Compound, Space group, Method, Result
CuGaRuZn, "Pmmm, No. 47", r²SCAN, R(450 nm) 37 %; R(550 nm) 41 %; R(633 nm) 48 %; R(650 nm) 49 %
Na₂O₄Rb, "P1, No. 1", HSE, calculated direct band gap 0.21 eV